an As dangling bond (backed by one As, one Ga and one In) near the interface of Al2O3 on As-terminated In0.5Ga0.5As(001) (1.4 Å into the In0.5Ga0.5As from interface 2, the lower As-terminated (001) face of In0.5Ga0.5As against Al2O3, total charge +1, reaction: As-H + H on an anion → bare As + H2) was studied in HISS (remark: one path at one site in one model; the bonds that change differ from those named; not checked against measurements), where its energy of the reaction's starting state measured from an isolated uncharged dangling bond, H2 in vacuum and a hole at the In0.5Ga0.5As valence-band top equals -0.34 eV.